SnAlPt6 (P4/mmm); r2SCAN; absorption of a small sphere in water (400 to 700 nm): 9.8 μm²/μm³; absorption of a small sphere in water (700 to 1350 nm): 2.1 μm²/μm³
InAg6Ca5 (Immm); r2SCAN; absorption of a small sphere in water (400 to 700 nm): 37 μm²/μm³; absorption of a small sphere in water (700 to 1350 nm): 3.8 μm²/μm³
AuTa5 (Cmmm); r2SCAN; absorption of a small sphere in water (400 to 700 nm): 14 μm²/μm³; absorption of a small sphere in water (700 to 1350 nm): 4.0 μm²/μm³
RuPrSi (P4/nmm); r2SCAN; absorption of a small sphere in water (400 to 700 nm): 15 μm²/μm³; absorption of a small sphere in water (700 to 1350 nm): 7.5 μm²/μm³
Mg3Au12In (P4/mmm); r2SCAN; absorption of a small sphere in water (400 to 700 nm): 24 μm²/μm³; absorption of a small sphere in water (700 to 1350 nm): 1.8 μm²/μm³
Pd7SnBi2P2 (I4/mmm); r2SCAN; absorption of a small sphere in water (400 to 700 nm): 16 μm²/μm³; absorption of a small sphere in water (700 to 1350 nm): 3.3 μm²/μm³
Pt6SnBi (P4/mmm); r2SCAN; absorption of a small sphere in water (400 to 700 nm): 8.9 μm²/μm³; absorption of a small sphere in water (700 to 1350 nm): 2.8 μm²/μm³
GaW2Si3 (P4mm); r2SCAN; absorption of a small sphere in water (400 to 700 nm): 5.5 μm²/μm³; absorption of a small sphere in water (700 to 1350 nm): 5.7 μm²/μm³
PdY2Se (Cmcm); r2SCAN; absorption of a small sphere in water (400 to 700 nm): 24 μm²/μm³; absorption of a small sphere in water (700 to 1350 nm): 11 μm²/μm³
CoPt (I41/amd); r2SCAN; absorption of a small sphere in water (400 to 700 nm): 12 μm²/μm³; absorption of a small sphere in water (700 to 1350 nm): 3.7 μm²/μm³
Al3Co2V (P4/mmm); r2SCAN; absorption of a small sphere in water (400 to 700 nm): 15 μm²/μm³; absorption of a small sphere in water (700 to 1350 nm): 3.5 μm²/μm³
CoFeGd2Si2 (P-4m2); r2SCAN; absorption of a small sphere in water (400 to 700 nm): 18 μm²/μm³; absorption of a small sphere in water (700 to 1350 nm): 6.9 μm²/μm³